Simulation summary

## Au4Nb in I4/m, [001] axis strained uniaxially by -1.6%
vdW-DF-cx results
density of states within about 0.2 eV of the Fermi level: 1.002 states/eV per atom
energy relative to the unstrained cell: 1.393 meV/atom
uniaxial stress, positive in tension: -0.924 GPa